Calculated properties

α-gallium(III) nitride, interstitial platinum (Pt_i), charge +3, spin 1/2, about C1 symmetry, nucleus: Ga with 4 N at 1.89 to 1.99 Å and 1 Ga at 2.73 Å, 3.94 Å from the atom with the most spin; DD-PBE0 on HSE06 geometries (remark: this charge is never the stable one; the sign means little, as η is near 1); ⁶⁹Ga nuclear quadrupole coupling eQV_zz/h -31.2 MHz
α-quartz silicon dioxide in #154, zirconium–gallium complex (Zr_Si–Ga_Si), charge 0, spin 1/2, about C1 symmetry, nucleus: Ga with 4 O at 1.75 to 1.93 Å, part of the defect, 1.93 Å from the atom with the most spin; DD-PBE0 on HSE06 geometries (remark: HSE06, which gave the structure, may spread the hole too far); ⁶⁹Ga nuclear quadrupole coupling eQV_zz/h 61.5 MHz; Voronoi atomic spin population ρ -0.009 electrons
β-gallia in #12, interstitial carbon (C_i), charge +1, spin 1/2, about C1 symmetry, nucleus: Ga with 6 O at 1.92 to 2.14 Å, 4.58 Å from the atom with the most spin; HSE06 (remark: this charge is never the stable one); ⁶⁹Ga nuclear quadrupole coupling eQV_zz/h 13.1 MHz; asymmetry of the EFG tensor 0.56; Voronoi atomic spin population ρ 0.004 electrons; PAW-sphere s spin population of the atom 0.003 electrons; integrated p spin density inside the atomic PAW sphere 0.002 electrons; atomic d spin population ρd (PAW sphere) 0.001 electrons
α-aluminium oxide in #167, nitrogen–gallium complex (N_O–Ga_Al), charge 0, spin 1/2, about C1 symmetry, nucleus: Ga with 1 N at 1.89 Å and 5 O at 1.90 to 2.09 Å, part of the defect, 1.89 Å from the atom with the most spin; DD-PBE0 on HSE06 geometries; ⁶⁹Ga nuclear quadrupole coupling eQV_zz/h -24.6 MHz; Voronoi atomic spin population ρ 0.003 electrons
w-aluminium nitride, gallium–calcium complex (Ga_Al–Ca_Al), charge 0, spin 1/2, about C1 symmetry, nucleus: Ga with 4 N at 1.91 to 1.95 Å, part of the defect, 1.95 Å from the atom with the most spin; PBEsol on HSE06 geometries; ⁶⁹Ga nuclear quadrupole coupling eQV_zz/h 14.9 MHz; Voronoi atomic spin population ρ -0.003 electrons
rutile stannic oxide in #136, zinc–gallium complex (Zn_Sn–Ga_Sn), charge -2, spin 1/2, about Cs symmetry, nucleus: Ga with 6 O at 1.93 to 2.09 Å, part of the defect, 2.09 Å from the atom with the most spin; HSE06; ⁶⁹Ga nuclear quadrupole coupling eQV_zz/h -8.30 MHz; asymmetry of the EFG tensor 0.87; Voronoi atomic spin population ρ -0.007 electrons; PAW-sphere s spin population of the atom -0.003 electrons; integrated p spin density inside the atomic PAW sphere -0.006 electrons; atomic d spin population ρd (PAW sphere) -0.001 electrons
InGaZnO4 in P2/m, W on In's site next to a vacancy of Ga, Ga and Zn ordered in rows, charge -1, spin 1/2, on the In site with 6 O at a mean 2.19 Å, about C1 symmetry, nucleus: Ga with 5 O at 1.79 to 2.14 Å, 3.62 Å from the atom with the most spin; DD-PBE0 on HSE06 geometries (remark: sensitive to the k-mesh; the sign means little, as η is near 1); ⁶⁹Ga nuclear quadrupole coupling eQV_zz/h -41.2 MHz